DFT results

Q: What does r2SCAN-D4//ωB97X-D3(BJ) give for the gas-phase reaction Ru(chd)(CO)2 + SiF(OH)(OSiH3)2 → RuH(OSiF(OSiH3)2)(chd)(CO)2 (second reactant: a molecular model of a silanol beside a fluoride; surface modeled: silica; chd: 1,3-cyclohexadiene) (remark: not checked against measurements; part of the path wasn't followed, so the barrier may be higher)?
A: The activation enthalpy at 298 K (from separated reactants, singlet path) is 52.9 kJ/mol.

Task: estimate the hybrid DFT (HSE06) result for an N vacancy in a stack of amorphous HfO2 and amorphous SiO2 between TiN(001) electrodes with 1.7 more O per nm² (4.2 Å inside the electrode from interface 1 (with the amorphous HfO2), at a site bonded to 6 Ti, 8.6×10¹³ per cm²) (remark: one site in one model; not checked against measurements).
Answer: formation energy at the electrode's Fermi level (against N2 molecules) 2.51 eV

Q: What does optB88-vdW//r2SCAN+rVV10 give for the reaction [C4H7O2]* + Hf(NMe2)4 → NMe2* + [C4H7O2]Hf(NMe2)3 (Hf(NMe2)4 = tetrakis(dimethylamido)hafnium) at a full inhibitor layer of butanoic acid (bound by nPrCOOH + OH* → C4H7O2* + H2O; 3.4 per nm²) on amorphous SiO2 surface bearing 4.1 OH groups per nm² (1.45 nm² cell) (remark: not checked against measurements; one patch of a glass that a learned potential made; the slab has a lower form)?
A: The reaction energy (from the separated reactants to the adsorbed products) is -2.06 eV.

Task: estimate the r2SCAN+rVV10//rev-vdW-DF2 result for the Ru(10-11)-mediated conversion of Ru(cyclo[CCHCHCHCHCH])(1,3-CHD)* to Ru(1,3-CHD)* and cyclo[CCHCHCHCHCH]* (chd: 1,3-cyclohexadiene) (remark: this method puts whole depositions too far uphill).
Answer: reaction energy (each species adsorbed separately) -0.26 eV

Task: estimate the ωB97M-V/SMD//B3LYP-D4 result for the second intermediate in the aqueous cleavage of the Si-N bond of Si(NH2)F2-N(SiH3)2 (a cluster model of silicon nitride) by HF with H3O⁺ (3 further explicit waters, etchant at 1 mol/L, its parts already together, associative path; at this point: adduct).
Answer: Si-N Wiberg bond order (bond to the leaving group) 0.65, intrinsic atomic orbital charge on the central Si 1.89 e, intrinsic atomic orbital charge on the leaving N -1.33 e and Si-O Wiberg bond order (new bond) 0.37

Q: What does r2SCAN ΔSCF on r2SCAN+rVV10 geometries give for a Si atom (in SiH3; bonded to 3 H, and to 3 Mo of the surface) of the adsorbed product of the step SiH3(NiPr2) → SiH3* + NiPr2* on bare (110)-oriented molybdenum surface (coverage 0.89 per nm²) (remark: not checked against measurements; the product may have lower forms)?
A: The core-level Si 2p3/2 binding-energy shift (relative to Si bonded to 3 H and N in gaseous SiH3(NiPr2), after adding the adsorbate-free surface's work function) is -2.07 eV, the initial-state part of the Si 2p3/2 shift (relative to Si bonded to 3 H and N in gaseous SiH3(NiPr2), after adding the adsorbate-free surface's work function) is 1.26 eV and the final-state (screening) part of the Si 2p3/2 shift (relative to Si bonded to 3 H and N in gaseous SiH3(NiPr2), after adding the adsorbate-free surface's work function) is -3.33 eV.

Q: What does r2SCAN+rVV10//rev-vdW-DF2 give for NO* → N* + O* on O-precovered Ir(111) (9.7 O atoms/nm²) (1.03 nm² cell) (remark: the same calculation in rev-vdW-DF2 missed its lab check on clean surfaces' barriers; the layer rearranges into a higher form than its reference, and a lower one may exist; the barrier may be too high, as the path starts above the reactants' lowest state; the search may have missed a lower arrangement of the layer)?
A: The activation barrier from the adsorbed reactant is 2.31 eV and the reverse activation barrier from the separately adsorbed products is 1.61 eV.

Q: What does optB88-vdW//r2SCAN+rVV10 give for the reaction O-H* + MoCl5 → O-MoCl4* + HCl at a full inhibitor layer of (dimethylamino)dimethyl(octyl)silane (bound by SiMe2(nOct)(NMe2) + H* → SiC10H23* + C2H7N; 2.7 per nm²), less one molecule per cell, on amorphous Al2O3 surface bearing 7.2 OH groups per nm² (1.11 nm² cell) (remark: not checked against measurements; energies may be too low, as the slab itself rearranged; one patch of a glass that a learned potential made; the slab has a lower form)?
A: The transition-state energy (relative to the separated reactants) is -0.12 eV, the activation barrier (from the adsorbed state) is 0.87 eV, the shift of the transition-state energy by the inhibitor (inhibited less uninhibited surface, each at its best site) is 1.11 eV, the reaction energy (from the separated reactants to the adsorbed products) is -0.76 eV and the reaction energy (from the separated reactants to the separated products) is -0.91 eV.